When the F interstitial (F(i)) in indium gallium zinc oxide InGaZnO4 [P2/m, #10] (cation-ordered structure, total magnetic moment 2 μB for q = +1 and 1 μB for q = 0, metastable configuration at q = 0) is calculated with HSE06 hybrid DFT (remark: the same atoms are lower as another defect; such energies were too low in their lab check), the photon energy of vertical emission on electron capture at charge +1, if radiative is 1.11 eV and the E_abs for hole photoemission to the valence band from q = +1 (vertical) is 1.91 eV.
When SiI3 adsorbed on Mo(110) is calculated with rev-vdW-DF2 (remark: this method missed its lab check; some starts fell apart, so it may be short-lived), the reaction energy to form it from the gases HI, SiH4 and H2 is -4.64 eV.
When tris(dimethylamino)silane adsorbed on a full inhibitor layer of (dimethylamino)trimethylsilane (bound by SiMe3(NMe2) + H* → SiC3H9* + C2H7N; 2.8 per nm²), less one molecule per cell, on amorphous SiO2 with 4.1 OH per nm² (1.45 nm² cell) is calculated with HSE06-D3(BJ)//r2SCAN+rVV10 (remark: not checked against measurements; one patch of a glass that a learned potential made; the slab has a lower form), the adsorption energy of the intact molecule, negative when bound is -0.76 eV.
When chemical (antisite) disorder in Al2Sc intermetallic [Fd-3m, #227] (degree of long-range order η = 0.76, 1 for perfect order, 0 for a random alloy, no lattice vibrations, isotropic average) is calculated with LDA + Kubo-Greenwood on PBEsol geometries (remark: not checked against measurements), the residual resistivity ρ0 is 126 μΩ cm.
When an O atom (bonded to 4 Zn; 2.66 Å from the defect) at interstitial H (charge -1; as H on metal; nearest metals Ga at 1.6 Å, Zn at 2.1 Å, In at 3.1 Å, Zn at 3.2 Å and In at 3.3 Å) in amorphous oxide with a metal composition of In:Ga:Zn = 3:1:2 is calculated with LAK on r2SCAN geometries (remark: such values missed their lab check; a learned potential made the glass; usually not the lowest form at this charge; includes a lasting rearrangement of the glass), the C_Q(¹⁷O) is -0.91 MHz.
When the gas-phase addition MoOF4 + H2O → Mo(OH)2F4 is calculated with PW6B95-D3(BJ)//ωB97X-D3(BJ) (remark: not checked against measurements), the ΔH‡ (298 K, singlet path, vs. separated reactants) is 103.5 kJ/mol.
We ran r2SCAN meta-GGA on S substituting for Ru at the coincidence interface of RuAl(110) with N-terminated TiN(111) (most stable site, one solute atom per 1.64 nm², matched at 13:21 surface cells, rotated by 11.3°, TiN strained by 1.7% and -1.2%) (remark: an idealized interface, with no sites tried inside the TiN) and found that its closest S-Al separation at the solute atom is 2.27 Å, its closest S-Ru separation at the solute atom is 2.43 Å, its closest S-N separation at the solute atom is 2.67 Å, its Bader partial charge of the S impurity atom is -1.18 e and its volume of the Voronoi polyhedron around the S solute is 12.9 Å^3.
We ran HSE06 hybrid DFT on an Ag dopant on a Si site (Ag(Si)) in 4H-SiC (lowest-energy configuration for each charge state) (remark: not checked against measurements) and found that its minimum principal component of the elastic dipole tensor for q = 0 (positive = expansive) is 12.6 eV, its second-largest principal component of the elastic dipole tensor for charge state 0 (positive if the defect expands the lattice) is 12.6 eV and its P1 in the 0 charge state (elastic dipole principal values ordered P1 ≥ P2 ≥ P3, positive for dilatation of the crystal) is 12.8 eV.
When Ge on Ni's site in NiAl [Pm-3m] (rich limits set by the pure elements or spontaneous vacancies, ignoring other compounds) is calculated with RPBE on r2SCAN geometries (remark: not checked against measurements), the Ge impurity formation energy in the Ni-rich limit, referenced to bulk Ge is 2.31 eV and the Ge impurity formation energy in the Al-rich limit, referenced to bulk Ge is 1.27 eV.
When the reaction SnF2Br(g) + e⁻ → SnF2⁻(g) + Br(g) is calculated with B2GP-PLYP-D3(BJ)//ωB97X-D3(BJ) (remark: not checked against measurements), the thermochemical threshold at 0 K is -0.03 eV.
We ran rev-vdW-DF2 on CCC(CH3)CO* on Ru(10-15) and found that its net charge of the adsorbed species by Bader analysis is -1.30 e, its work function change upon adsorption at one adsorbate per 1.35 nm² is -0.06 eV and its largest harmonic frequency of the adsorbed species is 3033 cm⁻¹.
When polar Pca2₁ Hf0.5Zr0.5O2 with cation-site fractions of 6.25% Y and 6.25% Ta ((001) layer strained biaxially by 0%, random alloy modelled by a single Hf14Zr14Y2Ta2O64 SQS, no domain walls, long axis as 1 and polarization direction as 3, fluorite taken as the nonpolar reference) is calculated with r2SCAN+rVV10 (remark: not checked against measurements), the piezoelectric tensor element e33 is -1.55 C m⁻², the piezoelectric tensor element e31 is -1.69 C m⁻², the piezoelectric tensor element e32 is -1.63 C m⁻², the piezoelectric tensor element e15 is -0.24 C m⁻² and the piezoelectric tensor element e24 is 0.71 C m⁻².
We ran rev-vdW-DF2 on a CH3CCH surface species on tetragonal MoSi2(110) with Mo and Si in the outermost layer (remark: this method missed its lab check on binding energies) and found that its harmonic free energy of adsorption at 10 Pa and 200 °C is -1.59 eV, its harmonic free energy of adsorption at 10 Pa and 300 °C is -1.31 eV and its harmonic free energy of adsorption at 10 Pa and 400 °C is -1.04 eV.
We ran optB88-vdW//r2SCAN+rVV10 on the reaction O-H* + HfCl4 → O-HfCl3* + HCl at a full inhibitor layer of trimethoxy(propyl)silane (bound by Si(nPr)(OMe)3 + H* → SiC5H13O2* + CH4O; 2.5 per nm²) on non-crystalline HfO2 with 6.7 surface OH groups per square nanometer (1.19 nm² periodic slab model) (remark: not checked against measurements; from a constrained structure, not a true saddle; one patch of a glass that a learned potential made; the true top may be higher) and found that its TS energy relative to separated reactants is 0.50 eV, its ΔE‡ (from the adsorbed state) is 1.66 eV and its increase in TS energy caused by the inhibitor, relative to the uninhibited surface, each at its best site is 1.99 eV.
We ran r2SCAN meta-GGA on an O atom (bonded to 4 Zn; 3.03 Å from the defect) at an O vacancy holding two H (charge +2; as one H on metal and a hydroxyl; the missing O was bonded to 1 In, 1 Ga and 2 Zn; nearest metals Ga at 1.9 Å, Zn at 2.0 Å, Zn at 2.2 Å, In at 3.1 Å and Ga at 3.5 Å) in amorphous oxide with a metal composition of In:Ga:Zn = 1:3:6 (remark: not checked against measurements; a learned potential made the glass; without the cell's charged background, about 0.2 eV higher per unit of positive charge; with the core hole its sign may differ) and found that its initial-state O 1s core-level binding energy shift relative to the O average in the defect-free film is 0.50 eV and its initial-state O 1s core-level binding energy shift relative to the same atom in the defect-free structure is 0.33 eV.
We ran ωB97M-V/SMD//B3LYP-D4 on the aqueous cleavage of the Si-O bond of Si(OSiH3)2(CH3)-OSiH3 (a cluster model of a low-k organosilicate) by H2O2 (keeping its O-O bond) (with 3 extra explicit water molecules and 1 M etchant, via an associative route) (remark: this method missed its lab check; in ωB97M-V/SMD it lies below a neighboring minimum, so is no barrier from that side) and found that its ΔG_TS1 vs. isolated reactants (Si–O bond making plus 2 H transfers, T = 25 °C) is 108.0 kJ/mol and its Gibbs free energy ΔG at 25 °C of the second transition state, involving cleavage of the Si–O bond and 2 hydrogen transfers, referenced to infinitely separated reactants is 105.8 kJ/mol.
When an Al atom (in C2H6Al; bonded to 2 C, and to Ge of the surface) of reacted AlMe3 (split into C2H6Al (on Ge) and CH3 (on Si)) on (2×1)-reconstructed Si0.5Ge0.5(100) with each dimer atom capped by a single H (at a coverage of 0.82/nm²) is calculated with r2SCAN ΔSCF on r2SCAN+rVV10 geometries (remark: its lab check passed, but had no case like this; one random arrangement of the alloy; its calibration, in a metal, may not carry over; other products may be lower), the Al 2p3/2 binding energy (referenced to the vacuum level of the adsorbate-free surface, calibrated to one measured line) is 77.65 eV.
When an O atom (bonded to 1 In and 3 Zn at 1.92 to 2.58 Å) in amorphous indium-zinc oxide (1:3 In:Zn) (sample 1, generated by quenching, no defect introduced) is calculated with r2SCAN meta-GGA (remark: such values missed their lab check; a learned potential made the glass), the C_Q(¹⁷O) is 4.00 MHz and the EFG asymmetry parameter η is 0.61.
We ran DD-RSH-CAM on a B dopant on a P site (B(P)) in zinc blende AlP and found that its zero-phonon line for hole capture in charge state -2 is 1.47 eV, its E_rel (h⁺ capture at q = -2) is 0.36 eV, its average phonon energy for hole capture in charge state -2 is 45 meV, its lower bound on the Huang–Rhys factor S for hole capture in charge state -2 is 8.0, its ΔEb (classical, nonradiative hole capture, q = -2) is 0.85 eV and its peak emission energy Eem for hole capture at charge -2 (if radiative) is 1.11 eV.
When a neutral Xe atom interacting with a neutral Hg atom in vacuum (most stable electronic state found, E = 0 for the dissociated atoms) is calculated with scalar-relativistic LDA (remark: not checked against measurements), the energy relative to the separated atoms at R = 0.9 Å is 576.4 eV, the energy relative to the separated atoms at R = 1 Å is 365.7 eV, the energy relative to the separated atoms at R = 1.1 Å is 234.6 eV, the energy relative to the separated atoms at R = 1.2 Å is 152.7 eV, the energy relative to the separated atoms at R = 1.3 Å is 101.0 eV and the energy relative to the separated atoms at R = 1.4 Å is 67.87 eV.
We ran CCSD(T)//ωB97X-D3(BJ) on SnHCl → SnCl + H (gas phase) (remark: not checked against measurements) and found that its D_0 is 2.52 eV.
We ran r2SCAN+rVV10 on the reaction Si-C + H2 → Si-H + H-C of one molecule with one Si-C bond in bridged organosilica glass (SiCOH) with 25% CH2 and 75% O bridges (simulated as Si32C16O48H32) (one site picked for a low-lying product, d(Si–C) = 1.87 Å, attacked Si bound to 2 O + 2 C, leaving C to 2 H + 2 Si, ∠Si–C–X = 107°, 111°, 116°) (remark: not checked against measurements; the glass is a bond-switching model) and found that its ΔE(free molecule + empty glass → pre-reaction complex) is -0.12 eV.
We ran transition-state theory on ωB97M-V//r2SCAN+rVV10 on the reaction [CHO2]* + Mo(CO)6 → [CHO2]Mo(CO)5* + CO at a full inhibitor layer of HCOOH (bound by HCOOH + OH* → CHO2* + H2O; 4.5 per nm²), less one molecule per cell, on non-crystalline Al2O3 with 7.2 surface OH groups per square nanometer (in-plane cell area 1.11 nm², pressure of the gas 10 Pa) (remark: not checked against measurements; an unconfirmed saddle; one patch of a glass that a learned potential made; the slab has a lower form; with estimated vibrations) and found that its log10 of the net rate per site in s⁻¹ at 150 °C, ignoring competing reactions is -8.7, its log10 of the net rate per site in s⁻¹ at 250 °C, ignoring competing reactions is -7.1 and its log10 of the net rate per site in s⁻¹ at 350 °C, ignoring competing reactions is -5.9.
When β-Ga2O3 (C2/m) with Hf on 8.33% of the Ga sites (3.2×10²¹ cm⁻³) (periodic array of neutral dopants, site beside 6 O, at the undoped r2SCAN lattice, no spin-orbit coupling) is calculated with r2SCAN meta-GGA (remark: not checked against measurements), the scattering potential of the dopant for conduction electrons (product of cell volume and r.m.s. matrix element, wave vector change 0.87 Å⁻¹, 1.74 eV from the band edge) is 17 eV Å³.
When the etch reaction GaF3(s) + 3 HCOOH(g) → Ga(HCOO)3(g) + 3 HF(g) of bulk solid phase of GaF3 [R-3c] is calculated with ωB97M-V//r2SCAN+rVV10 (remark: only r2SCAN+rVV10 has a lab check's verdict), the energy of the overall reaction per atom removed is 2.10 eV.
We ran r2SCAN+rVV10 on SiH2(NEt2)2 adsorbed on TiN(111), with a full layer of NH in the places of the next N (adsorbed as the whole molecule, 0.68 per square nanometre) (remark: an idealized termination) and found that its surface deformation energy is 0.02 eV, its adsorbate preparation energy is 0.07 eV, its interaction energy of the deformed adsorbate and surface is -0.86 eV and its non-local van der Waals contribution to the adsorption energy is -0.65 eV.
When the gas-phase dissociative ionization e⁻ + SiClBrI2 → SiClI2⁺ + Br + 2 e⁻ is calculated with PBE0-D3(BJ)//ωB97X-D3(BJ) (remark: not checked against measurements), the thermochemical threshold at 0 K is 11.08 eV.
We ran detailed balance with unit sticking on r2SCAN+rVV10//rev-vdW-DF2 on H2O/NiSi2(111) (Si-terminated) (remark: the same calculation in rev-vdW-DF2 missed its lab check on binding energies) and found that its log10 k_des(200 °C) in s⁻¹ is 11.8, its log10 k_des(300 °C) in s⁻¹ is 12.2 and its log10 k_des(400 °C) in s⁻¹ is 12.5.
When a suspended (111)-oriented film, 1.8 nm in thickness, of Co [Fm-3m, #225] (conduction along [10-1] at 300 K, 9 atomic planes thick) is calculated with RPBE on rescaled PBEsol geometries (remark: not checked against measurements; a lower magnetic state may have been missed), the ballistic conductance per unit width is 29.4 G₀/nm, the ballistic conductance normalised to cross-sectional area is 1.23 ×10¹⁵ S/m², the area-normalized ballistic conductance relative to bulk is 0.773, the ratio of electrical conductivity to that of the bulk for a common constant relaxation time is 0.795 and the percentage of ballistic conductance carried by majority-spin electrons is 42 %.
We ran HISS on a P dopant on a Si site (P(Si)) in β-Si3N4 (M_tot = 1 μ_B at q = -2, M_tot = 0 μ_B at q = -3) (remark: it has rearranged away from the named sites; one charge is never the lowest (negative U); such barriers missed their lab check, and real ones can be far lower) and found that its classical barrier for electron capture at charge state -2 (configuration-coordinate diagram) is 0.00 eV and its nonradiative electron capture barrier in the Marcus approximation, charge state -2 before capture is 0.00 eV.
When the reaction SiH3SiH* → SiH3* + SiH* on Si-terminated Mo3Si(110) is calculated with harmonic transition-state theory on r2SCAN+rVV10//rev-vdW-DF2 (remark: the same calculation in rev-vdW-DF2 missed its lab check on barriers), the log10 of the reverse rate constant in s⁻¹ at 300 °C, per site at unit coverages is 5.8.
We ran HSE06 on r2SCAN+rVV10 geometries on polar orthorhombic (Pca21) ZrO2 with Mg on 3.12% of the cation sites and compensating vacancies on 1.56% of the O sites ((001) film at -3% biaxial strain, one quasi-random Zr31MgO63 cell, uniform polarization reversal with the polar and spacer layers swapping roles) (remark: not checked against measurements) and found that its energy barrier for polarization reversal is 47.8 meV per formula unit.